First-principles data

monoclinic Al7BN8 (space group Cm), substitutional Ca on the B site (CaB), chemically ordered alloy / DD-RSH-CAM (remark: a further charge may be stable; this method missed its lab check) / maximum stable charge state, q_max 1 e / minimum stable charge state -1 e